DFT results

## C13H13N3OS (P21, No. 4)
r²SCAN+rVV10 results
shear modulus μ: 5.3 GPa
E: 14.4 GPa
transverse contraction ratio: 0.36
calculated density: 1.50 g/cm³
incompressibility K: 16.9 GPa
AU: 7.6

## SiI2Br (C2/m)
r²SCAN+rVV10 results
ΔE_hull: 8 meV/atom
E_coh per atom: 2.83 eV/atom
calculated density: 3.87 g/cm³
formation energy per atom including spin-orbit coupling: -0.521 eV/atom